Simulation summary

Σ5 (310)[001] symmetric tilt grain boundary of Cu3Au-type Al3Sc with substitutional Si on Al sites, solute coverage of 0.95 nm⁻²; r2SCAN (remark: not checked against measurements); segregation energy from the same sort of site in bulk Al3Sc (negative if bound) (most stable site) -0.55 eV